Calculated properties

According to r2SCAN+D3(BJ)-ATM, Mg6ZnS7 (R-3m) has an average electron effective mass of 0.44 m₀.